Compound, Symmetry, Case, Theory, Remark, Result
LiNbO3-type MgO₃Ti, -, "magnesium vacancy (V_Mg), at the chemical potential limit most favorable to the defect", r2SCAN with HSE06 band edges, -, E_form (EF at midgap) 1.83 eV
Sr6Y2Al4O15, C2, "Dy on Y's site, in the growth that favours it most", r2SCAN with HSE06 band edges, -, "E_f(q = 0, EF = E_VBM) -0.07 eV"
Y₂O₃ (yttrium oxide), -, "vacancy-mediated chlorine diffusion on the oxygen sublattice, bixbyite, q = +1", RPA+ on r2SCAN's orbitals, "At the highest saddle the closed shell isn't the lowest electronic state; If the spin changes on the way, to 2 unpaired electrons, the barrier in r2SCAN could be as low as 2.29 eV; r2SCAN's gap at that k-point is only 0.42 eV in one structure, and the RPA is unsure at small gaps; this method missed its lab check", migration energy for three-dimensional diffusion 2.44 eV
triclinic F₁₂MnSb₂(001) surface, P1̄, "F-terminated, with F, F and Sb beneath, from the bulk band edges", HSE06, -, ionization energy 10.10 eV